Task: estimate the DD-RSH-CAM result for the Pd_Ga defect in GaAl7N8 (space group Cm, No. 8) (ordered alloy).
Answer: r_min(Pd–N), charge state q = -1 2.12 Å, Pd off-site displacement, q = -1 0.05 Å, r_min(Pd–N), charge state q = -2 2.16 Å, Pd off-site displacement, q = -2 0.23 Å, r_min(Pd–N), charge state q = -3 2.19 Å and Pd off-site displacement, q = -3 0.38 Å